Computed values

At the AM05 level, a 2D slab of Pt3S2Te3Se (remark: doubtful: it includes the strain energy of another functional's geometry) shows a mixing energy relative to isostructural Pt3S2Se4 and Pt3S2Te4 sheets of 7.158 meV/atom.
According to AM05, a sheet of Pt3S2TeSe3 (remark: doubtful: it includes the strain energy of another functional's geometry) has a mixing energy relative to isostructural Pt3S2Se4 and Pt3S2Te4 sheets of 4.707 meV/atom.